NdB6 (space group Pm-3m), temperature: 1600
functional: PET-OMat corrected by r2SCAN, by classical dynamics
mean linear thermal expansion from 300 K to 1600 K in dynamics under a potential corrected by DFT: 9.8 10⁻⁶/K